compound  space group  functional  remark  computed VBM–CBM gap [eV]
Rb₂TiSe₂S  No. 2  HSE  -  2.20
Rh₃Pd  No. 123  r²SCAN  -  0.00
Cs₂TiIBr₅  No. 107  HSE  -  2.15
Ba3InBi  C2/m  r2SCAN+rVV10  -  0.00
ZrGeO₄ (zirconium germanate)  No. 141  GW (G0W0@r2SCAN)  -  6.89
Sc₄Pd₅Ag  No. 123  r²SCAN  -  0.00
Ac₃Cu₂AmO₈  No. 99  HSE  -  0.00
Co2Fe3P6TeO24  P1  r2SCAN+U  -  0.57
Nb2SbO6  C2/c  HSE  -  0.00
Sn₆As₂Te₃Se  No. 12  r2SCAN+rVV10  -  0.00
Hf₂AuIn  No. 123  r²SCAN  -  0.00
Rh₂PtAl₃  No. 123  r²SCAN  -  0.00
Ba2ThTiS6  C2/m  r2SCAN+rVV10  -  1.08
Ba3Ca2(PO4)3F  P63/m  HSE  -  6.94
Cs₃NdAs₂O₆  No. 164  r²SCAN  4f levels left out  3.64
RbLiF₃  No. 14  HSE  -  2.68
AcGeIrO₆  No. 163  HSE  -  1.60
Na₄AgCl₅  No. 71  HSE  -  4.25
BaZnF₆  No. 166  HSE  -  1.86
Ca2TaN3  Cmc21  HSE  -  2.21
Cm₂SeF₄  No. 166  HSE  -  4.38
RbCuTiTe₂Se  No. 11  r2SCAN+rVV10  -  0.00
Sr2PbMnCl8  P2/m  HSE  -  4.82
Rb₂(NH₃)₂C₂  No. 12  HSE  -  5.21